Simulation summary

- clean m-HfO₂(-111), surface Hf atom (bonded to 6 O and H; 1.4 Å below the adsorbate-free surface's top heavy atom) beside intact adsorbed SiHMe3, coverage 0.76 per nm²: r2SCAN ΔSCF on r2SCAN+rVV10 geometries (remark: its lab check passed, but had no case like this; its calibration, in a metal, may not carry over; less sure for a transition metal in a compound) Hf 4f7/2 binding energy (referenced to the vacuum level of the adsorbate-free surface, calibrated to one measured line) 21.62 eV